According to DFT (PBE), orthorhombic Au1 Cs1 Na1 P1 in Cmcm has a net spin moment of 0.0 μB per atom.

According to DFT (r2SCAN), trigonal Ag2 Mg1 Sn2 in P-3m1 has a net spin moment of 0.0 μB per atom.

At the DFT (PBE) level, Y6WO12 in R-3 shows a net spin moment of 0.0 μB per atom.

According to HSE06+D3, orthorhombic thallium chloride (TlCl) in Cmcm has a net spin moment of 0.0 μB per atom.

According to DFT (r2SCAN), Tl3YF6 in P21/c has a net spin moment of 0.0 μB per atom.

At the DFT (r2SCAN) level, hexagonal Co3 H1 in P6<sub>3</sub>22 shows a net spin moment of 1.3 μB per atom.

According to DFT (PBE), cubic Ni7 Sc4 Si6 in Im-3m has a net spin moment of 0.0 μB per atom.

According to r²SCAN+rVV10, monoclinic cesium uranyl bromide (Cs<sub>2</sub>UO<sub>2</sub>Br<sub>4</sub>) in P2<sub>1</sub>/c has a net spin moment of 0.0 μB per atom.

At the DFT (r2SCAN) level, orthorhombic Al2 Ba1 in Imma shows a net spin moment of 0.0 μB per atom.

At the hybrid DFT (HSE06) level, rhombohedral K4 O2 Pt1 in R-3m shows a net spin moment of 0.0 μB per atom.

According to DFT (r2SCAN), orthorhombic Ba2 O9 Sr1 Ti3 in Cmm2 has a net spin moment of 0.0 μB per atom.

At the DFT (r2SCAN) level, tetragonal strontium perchlorate (Sr(ClO<sub>4</sub>)<sub>2</sub>) in I-4 shows a net spin moment of 0.0 μB per atom.

At the hybrid DFT (HSE06) level, trigonal Be2 F8 Na1 Tl3 in P-3m1 shows a net spin moment of 0.0 μB per atom.

According to r²SCAN0, orthorhombic lithium magnesium phosphate (LiMgPO<sub>4</sub>) in Pnma has a net spin moment of 0.0 μB per atom.

At the DFT (r2SCAN) level, rhombohedral Al1 Na1 S2 in R-3m shows a net spin moment of 0.0 μB per atom.

At the r²SCAN+U level, tetragonal Br1 F2 Mo1 in I4<sub>1</sub>/amd shows a net spin moment of 0.0 μB per atom.

At the r²SCAN+rVV10 level, KNi4Se4 in Cmmm (remark: the magnetic order is undecided) shows a net spin moment of 0.0 μB per atom.

According to DFT (r2SCAN), hexagonal Al5 Au1 Y3 in P-62m has a net spin moment of 0.0 μB per atom.

At the DFT (r2SCAN) level, monoclinic Mn4 O5 in P2/c shows a net spin moment of 0.0 μB per atom.

According to DFT (r2SCAN), cubic Al1 Co2 W1 in Fm-3m has a net spin moment of 0.7 μB per atom.

According to r²SCAN+rVV10, orthorhombic Mn2 S1 Se1 in Pmc2<sub>1</sub> has a net spin moment of 0.0 μB per atom.

At the DFT (r2SCAN) level, tetragonal Ba1 Eu1 Nb2 O6 in P4/mmm (remark: the magnetic order is undecided) shows a net spin moment of 0.7 μB per atom.

At the DFT (r2SCAN) level, orthorhombic Ag1 Se4 Sn2 Y1 in Cmmm shows a net spin moment of 0.0 μB per atom.

At the DFT (r2SCAN) level, tetragonal Lu1 Mn1 N2 in I-42d shows a net spin moment of 0.0 μB per atom.